Calculated properties

1. rhombohedral zirconium iron germanide ZrFe$_6$Ge$_4$ [R$\bar{3}$m, rhombohedral]: r2SCAN logarithmic volume derivative of the magnetic moment 0.65, bulk modulus B 147 GPa